First-principles data

r2SCAN gives an O atom (of a hydroxyl; neighbours Ga at 1.93 Å (which has 4 O), Zn at 2.18 Å (4 O); H at 0.975 Å; 0.98 Å from the defect) at interstitial H (charge +1; as a hydroxyl; nearest metals Ga at 2.4 Å, Zn at 2.5 Å, Zn at 2.7 Å, Zn at 2.7 Å and Zn at 3.2 Å) in amorphous InGaZnO4 with a low mass density of 4.75 g cm⁻³ (remark: such values missed their lab check; a learned potential made the glass; the sign means little, as η is near 1) a ¹⁷O quadrupolar coupling constant C_Q of -6.48 MHz and an EFG asymmetry parameter η of 0.89.